Computed values

hydroxylated hexagonal La2O3(0001), with 10.0 OH per nm², Ta atom (in C8H20N2OTa; bonded to 2 N and O, and to 2 O of the surface) of the adsorbed product of the step O-Ta(NtBu)(NEt2)2* + H2O → O-Ta(NtBu)(NEt2)(OH)* + HNEt2 (earlier: Ta(NtBu)(NEt2)3 binds at O-H and loses NEt2 as HNEt2), coverage 0.83 per nm² by r2SCAN on r2SCAN+rVV10 geometries (remark: one of several forms of this termination; the surface is metastable, as it has a lower form; the product may have lower forms; a little less sure, as it converged slowly) → Bader charge of Ta (with the core hole, counting its charge) 2.42 e, adsorbate's gain of Bader electrons with the core hole (which overstates the charge transfer) 0.37
zinc-blende boron arsenide, H–Be complex (H_i–Be_B), charge 0, Cs symmetry, local vibrational mode: the highest of 5, mainly a stretch of Be-H by DFT (r2SCAN) → share of the mode's kinetic energy (on the defect's H) 0.93, share of the mode's kinetic energy (on the defect's Be) 0.07, angle of the motion from a ⟨100⟩ direction (for the defect's H) 18 degrees
bare Co(0001) surface, F atom (bonded to 3 Co of the surface) of reacted CF2 (split into CF (on Co) and F (on Co)), coverage 1.19 per nm² by r2SCAN ΔSCF on r2SCAN+rVV10 geometries (remark: not checked against measurements; other products may be lower) → core-level F 1s binding-energy shift (relative to F bonded to C in gaseous CF2, after adding the adsorbate-free surface's work function) -6.67 eV, initial-state part of the F 1s shift (relative to F bonded to C in gaseous CF2, after adding the adsorbate-free surface's work function) -2.23 eV, final-state (screening) part of the F 1s shift (relative to F bonded to C in gaseous CF2, after adding the adsorbate-free surface's work function) -4.44 eV
the reaction Ir(acac)(CO)2* → Ir(CO)2* + acac* on Ir(111) precovered with 5.6 NH per nm², 1.61 nm² cell, acac: acetylacetonate by harmonic transition-state theory on r2SCAN+rVV10//rev-vdW-DF2 (remark: the same calculation in rev-vdW-DF2 missed its lab check on clean surfaces' barriers; the layer has a lower arrangement that the search missed; the barrier may be far too high, as the path may not begin at the reactant's lowest pose; the layer rearranges into a higher form than its reference, and a lower one may exist; the search may have missed a lower arrangement of the layer; DFT didn't follow the whole path; may be too fast, as any rise to the separated fragments isn't counted) → log10 of the forward rate constant in s⁻¹ (200 °C) -5.5, log10 of the forward rate constant in s⁻¹ (300 °C) -2.2, log10 of the forward rate constant in s⁻¹ (400 °C) 0.2, log10 of the reaction probability per collision from the gas (300 °C, if the layer doesn't block it) 0.0
cubic zirconium nitride [Fm-3m, No. 225], Mo randomly substituted for Zr, 2.9 per 100 lattice sites, or 6% of the Zr sites, atoms at rest, averaged over directions by LDA + Kubo-Greenwood on PBEsol geometries → residual resistivity 25.5 μΩ cm, residual resistivity per defect concentration 8.8 μΩ cm per % of sites
a-InGaZnO4 terminated by OH at an areal density of 6.9 nm⁻², band of the torsion of OH bonded to Ga (one mode per cell) at the reacting site after the step O-HfCl3* + H2O → O-HfCl2(OH)* + HCl (earlier: HfCl4 binds at O-H and loses Cl as HCl), 1.2 nm² cell by r2SCAN+rVV10 (remark: such values missed their lab check in r2SCAN+rVV10; one small patch, and a learned potential made the glass; other bonds also changed, which the equation doesn't show; the product may have lower forms) → harmonic wavenumber 475 cm-1, harmonic wavenumber with D in place of H 347 cm-1
half a monolayer of O in threefold-hollow sites on Mo(110), 2×1, band of the skeletal bend at N bonded to two C and two Mo (mixed with the symmetric Mo-N stretch of N bonded to two C and two Mo; rock of CH3 bonded to N; the higher in wavenumber of 2 such; one mode per cell) at the reacting site after the step SiMe3(NMe2) → SiMe3* + NMe2*, 1.1 nm² cell by r2SCAN+rVV10 (remark: not checked against measurements; the product may have lower forms) → infrared intensity (per cell, field normal to the surface) 0.2 km/mol
interstitial C near the interface between nitrided SiO2 and the polar faces of 4H-SiC, 5.9 Å into the 4H-SiC from interface 1, the Si face, (0001), of 4H-SiC against nitrided SiO2, bonded to 1 C + 2 Si at charge +2, bonded to 1 C + 3 Si at charge -2, Fermi level at the VBM of 4H-SiC, against graphite by DFT (r2SCAN) (remark: one site in one model; not checked against measurements) → formation energy (charge +2) 4.55 eV, formation energy (charge +1) 5.15 eV, formation energy (charge 0) 6.38 eV
a vacancy of O at the 180° domain wall on (010) in polar orthorhombic (Pca21) HfO2, with the tetragonal pattern kept and the polar layers in register, at +1% biaxial strain across the polar axis, charge 0, defect at (0.25, 0.75, 0.25) of the non-polar parent's cell, 3-fold O site, one defect per 53 Å² of wall, wall moving with oxygen staying in its cation tetrahedron by r2SCAN on r2SCAN+rVV10 geometries (remark: not checked against measurements) → barrier for the wall to step through the defect (easier direction) 0.157 eV, barrier for the wall to step through the defect (harder direction) 0.159 eV, highest overall climb for the wall to pass the defect (easier direction) 0.402 eV, highest overall climb for the wall to pass the defect (harder direction) 0.402 eV, barrier for the same area of wall without the defect 0.330 eV
3 MoI4(g) + 13 SiCl4(g) + 8 H2(g) → Mo3Si(s) + 12 SiCl3I(g) + 16 HCl(g) by CCSD(T) with measured sublimation enthalpies and rev-vdW-DF2's formation energy of the solid → reaction enthalpy at 298 K 4.08 eV
beta-silicon nitride, Si–Al complex (SiN–AlSi), on the N site with 3 Si neighbours at a mean 1.74 Å, net spin 0 μB at charge 0 and 1 μB at charge -1, in a metastable form at charge 0 by hybrid DFT (HSE06) (remark: one charge is never the lowest (negative U); the pair isn't bound at some charges; such values missed their lab check) → emission width at 0 K (electron capture at charge 0) 0.62 eV, emission width at 0 K (hole capture at charge -1) 0.53 eV
cubic Al1 As4 In3 [P-43m, No. 215], Nb substitutional on Al (NbAl), an ordered alloy by r2SCAN+rVV10 with HSE06 band edges (remark: a charge may not be stable) → highest stable charge 2 e
aqueous-phase reaction of HF and H3O⁺ with the Si cluster model SiH2F-SiH3 that breaks the Si–Si bond, 3 further explicit waters, etchant at 1 mol/L, its parts already together, associative path by r2SCAN-D4/SMD//B3LYP-D4 (remark: this method missed its lab check) → Gibbs energy barrier at 25 °C (largest rise from the reactants or any minimum reached first) 115.4 kJ/mol, log10 of the Eyring rate per bond in s⁻¹ (25 °C, 1 mol/L of preassociated etchant) -7.4
α-cristobalite SiO2(101) with 4.9 single silanols per nm², band of the symmetric N-C stretch of CH3 bonded to N (3 modes per cell) at the reacting site after the step La-O-H* + Hf(NMe2)4 → La-O-Hf(NMe2)3* + HNMe2 (earlier: LaCp3 binds at O-H and loses Cp as CpH, then H2O replaces the grafted group's Cp with OH, releasing CpH (twice)), 1.6 nm² cell by DFT-PBEsol (remark: not checked against measurements; another conformer than in r2SCAN+rVV10; other bonds also changed, which the equation doesn't show; the product may have lower forms) → infrared intensity (per cell, field normal to the surface) 46 km/mol
Rh(hfac)(CO)2* → Rh(CF3C(O)CC(CF3)O)(CO)2* + H* step on a rhodium(111) surface precovered with 23.5 boron atoms per nm², 1.57 nm² cell, hfac: hexafluoroacetylacetonate by r2SCAN+rVV10//rev-vdW-DF2 (remark: the same calculation in rev-vdW-DF2 missed its lab check on clean surfaces' barriers; the surface itself rearranges; the layer has a lower arrangement that the search missed; the barrier may be too high, as the path starts above the reactants' lowest state; the layer rearranges into a higher form than its reference, and a lower one may exist; the search may have missed a lower arrangement of the layer; only an estimate, as no saddle converged; the slab's lower magnetic state isn't used) → activation barrier from the adsorbed reactant 2.02 eV
monoclinic zirconia [P2_1/c, No. 14], Rh substitutional on Zr (RhZr), charge +2, spin 3/2, about C1 symmetry, nucleus: Rh with 6 O at 1.83 to 2.13 Å, part of the defect and with the most spin by r2SCAN on HSE06 geometries (remark: a lower, rearranged state exists) → net spin on the atom (in its Voronoi cell) 1.109 electrons
Si0.5Ge0.5(100)-2×1 with one Cl saturating the dangling bond of each dimer atom, etch step (*Si)SiCl3 + HCl(g) → *SiH + SiCl4(g) (HCl breaking the last Si-Si back bond; once the site has reacted with 2 HCl), at the Si that starts bonded to Cl at 2.04, Cl at 2.04, Cl at 2.04 and Si at 2.38 Å, whose 2.38 Å bond breaks, 1.22 nm² cell by transition-state theory on RPBE//r2SCAN+rVV10 (remark: r2SCAN+rVV10 missed its lab check on barriers; a higher saddle may lie on the way; a lower path may exist; includes the strain of a crowded layer; one random arrangement of the alloy) → log10 of the rate of crossing the barrier in s⁻¹ (from the gas at 1 Torr, per free site, 25 °C) -34.8, log10 of the rate of crossing the barrier in s⁻¹ (from the gas at 1 Torr, per free site, 250 °C) -18.6, log10 of the rate of crossing the barrier in s⁻¹ (from the gas at 1 Torr, per free site, 600 °C) -9.8
delta-titanium nitride, Vac_Ti-mediated Mn_Ti diffusion, path: the lowest for long-range travel by DFT-PBEsol (remark: a rival form or path lies close; not checked against measurements) → migration barrier at a hydrostatic volume change of +1.5% 3.132 eV
amorphous In-Ga-Zn oxide (In:Ga:Zn = 1:4:1), O atom (bonded to 3 Ga at 1.84 to 1.89 Å), defect-free, quenched sample 3 by r2SCAN with semicore states (remark: such values missed their lab check; a learned potential made the glass) → quadrupole coupling C_Q of ¹⁷O 5.81 MHz
amorphous In-Ga-Zn-O (In:Ga:Zn = 2:3:1), O atom (bonded to 3 In and 1 Ga at 2.08 to 2.22 Å), defect-free, quenched sample 7 by LAK on r2SCAN geometries (remark: such values missed their lab check; a learned potential made the glass) → quadrupole coupling C_Q of ¹⁷O -1.70 MHz
amorphous In-Ga-Zn-O (In:Ga:Zn = 2:1:1), O atom (neighbours Ga at 1.83 Å (which has 4 O), In at 2.13 Å (5 O), In at 2.16 Å (6 O)), defect-free, quenched sample 5, 1 eV broadening, energy scale calibrated to ZnO's measured peak by r2SCAN with a full core hole (remark: not checked against measurements; a learned potential made the glass) → peak cross-section of the O K-edge absorption (1st of 4 peaks) 0.93 Mb, peak cross-section of the O K-edge absorption (2nd of 4 peaks) 0.86 Mb, peak cross-section of the O K-edge absorption (3rd of 4 peaks) 0.81 Mb, peak cross-section of the O K-edge absorption (4th of 4 peaks) 0.63 Mb
α-Al2O3(0001) bearing 15.3 bridging OH per nm² (hydroxylated), reaction O-AlMe(OiPr)* + O → O-Al(OiPr)(CH2)* + OH (hydrogen abstraction by a radical; following O-H* + AlMe2(OiPr) → O-AlMe(OiPr)* + CH4; the grafted Al is bonded to one O and one OH of the surface), 1.37 nm² cell by rev-vdW-DF2//r2SCAN+rVV10 (remark: not checked against measurements) → reaction energy (from the separated reactants to the separated products) -0.23 eV
H-terminated Si(100)-(2×1) (one H per dimer atom), band of the bend of SiH bonded to three Si (8 modes per cell) at the reacting site after the step Si-H* + Hf(MeCp)2Me(OMe) → Si-Hf(MeCp)2(OMe)* + CH4, 1.2 nm² cell by rev-vdW-DF2 (remark: the product may have lower forms) → harmonic wavenumber (intensity-weighted mean) 598 cm-1
bixbyite indium oxide [Ia-3, No. 206], Zn–Zn complex (ZnIn–ZnIn), charge -1, spin 1/2, on the In site with 6 O at a mean 2.18 Å and the In site with 6 O at a mean 2.19 Å, about C1 symmetry, nucleus: Zn with 6 O at 2.07 to 2.25 Å, part of the defect, 2.07 Å from the atom with the most spin by hybrid DFT (HSE06) (remark: this charge is never the stable one; the isotropic part lacks core polarization) → principal ⁶⁷Zn hyperfine value (smallest in size) -21.9 MHz, principal ⁶⁷Zn hyperfine value (middle in size) -25.6 MHz, principal ⁶⁷Zn hyperfine value (largest in size) -28.2 MHz
Co solute atom at a CSL interface of Cu(111) and Ti(0001), one solute atom per 0.66 nm², matched at 4:3 surface cells, rotated by 30°, Ti strained by -0.6% and -0.6% by DFT-PBEsol (remark: the same calculation in r2SCAN missed its lab check; an idealized interface, with no sites tried inside the Ti; the conductor would break within itself first) → Rice-Wang change in the work of separation per solute atom (negative if embrittling) (solute on the Ti fracture surface) -0.41 eV
HfSiO4 [I41/amd], Si on Hf's site next to a vacancy of Hf, charge 0, spin 1, about C1 symmetry, nucleus: Hf with 8 O at 1.98 to 2.38 Å, 3.98 Å from the atom with the most spin by DD-PBE0 on HSE06 geometries (remark: the isotropic part lacks core polarization) → isotropic ¹⁷⁷Hf hyperfine coupling a -5.78 MHz, axial ¹⁷⁷Hf hyperfine coupling b (A∥ = a + 2b) -0.23 MHz
amorphous Ga-Zn mixed oxide with a molar Ga-to-Zn ratio of 1:2, H atom (of a hydroxyl; nearest O at 0.974 and 2.22 Å; its O has Ga at 1.87 Å (which has 4 O), Zn at 2.08 Å (4 O), Zn at 2.20 Å (4 O)) at interstitial H (charge +1; as a hydroxyl; nearest metals Zn at 2.5 Å, Ga at 2.5 Å, Zn at 2.6 Å, Zn at 2.9 Å and Zn at 3.1 Å) by HSE06 on r2SCAN geometries (remark: such values missed their lab check, which had only other elements; a learned potential made the glass) → quadrupole coupling C_Q of ²H 0.276 MHz, field-gradient asymmetry η 0.01
1T-hafnium disulfide, Ag substitutional on Hf (AgHf), in the growth that favours it most, with chemical potentials relative to the elements of -0.09 eV for Ag and -5.1 eV for Hf by r2SCAN+rVV10 with HSE06 band edges (remark: not checked against measurements) → formation energy with Fermi level at valence band top (charge +1) 2.16 eV, formation energy with Fermi level at valence band top (charge 0) 2.30 eV, formation energy with Fermi level at valence band top (charge -1) 2.75 eV, formation energy with Fermi level in mid gap 1.82 eV
dissociation of adsorbed SiH3Cl into SiH2Cl* and H* on Si-terminated TaSi2(10-12) bearing 7.9 CH3 per nm², 1.53 nm² cell by rev-vdW-DF2 (remark: not checked against measurements; the surface itself rearranges; an adsorbed state may be short-lived; it may split as it lands; the layer has a lower arrangement that the search missed) → reaction energy (each species adsorbed separately) -1.07 eV
gas-phase formation of Nb(NH2NH)(CH3O)4 and CH3OH from Nb(CH3O)5 and N2H4 by protonolysis by ωB97X-D3(BJ) → activation entropy at 298 K and 1 bar (from separated reactants, singlet path) -185.2 J/(mol K), zero-point contribution to the activation enthalpy (from separated reactants, singlet path) -4.0 kJ/mol
amorphous In-Ga-Zn-O (In:Ga:Zn = 3:1:2), In atom (bonded to 5 O; 2.58 Å from the defect) at an O vacancy (charge +2; the missing O was bonded to 3 In; nearest metals In at 2.5 Å, In at 2.6 Å, In at 3.0 Å, Zn at 3.2 Å and Zn at 3.4 Å) by LAK on r2SCAN geometries (remark: such values missed their lab check, which had only other elements; a learned potential made the glass) → quadrupole coupling C_Q of ¹¹⁵In -189 MHz
wurtzite aluminum nitride [P6_3mc, No. 186], Li substitutional on Al (LiAl), charge -1, spin 1/2, about C3v symmetry, nucleus: N with 3 Al at 1.89 Å and 1 Li at 2.37 Å, with the most spin by r2SCAN on HSE06 geometries (remark: in a test radical the isotropic part was over 25% off the all-electron value) → isotropic ¹⁴N hyperfine coupling a 41.3 MHz, axial ¹⁴N hyperfine coupling b (A∥ = a + 2b) 32.3 MHz